DFT results

formula  symmetry  case  theory  result
RuBN2  No. 187  fixed FeBN2 cell  r2SCAN meta-GGA  DOS at the Fermi level 0.176 states/eV per atom; mean Fermi velocity ⟨vF⟩ 7.661 10⁵ m/s
CoNiSi  No. 194  -  DFT-LDA  DOS at the Fermi level 0.822 states/eV per atom; maximum local spin moment 0.000 Bohr magnetons